DFT results

| compound | space group | functional | remark | result |
|---|---|---|---|---|
| WO(P₂O₇) | Pnma, no. 62 | r2SCAN+rVV10 | has imaginary modes | most imaginary phonon frequency -34 cm-1; highest phonon frequency 1347 cm-1; highest longitudinal phonon frequency at gamma 1347 cm-1 |
| SrCa₂Sc₆O₁₂ | P-3, no. 147 | DFT-r2SCAN | has imaginary modes | most imaginary phonon frequency -65 cm-1; highest phonon frequency 679 cm-1; highest longitudinal phonon frequency at gamma 676 cm-1 |
| KSn₂(PO₄)₃ | R-3c, no. 167 | DFT-r2SCAN | has imaginary modes | most imaginary phonon frequency -82 cm-1; highest phonon frequency 1233 cm-1; highest longitudinal phonon frequency at gamma 1233 cm-1 |
| CoHC₅O₄ | C2/m, no. 12 | DFT-r2SCAN | has imaginary modes | most imaginary phonon frequency -117 cm-1; highest phonon frequency 3219 cm-1 |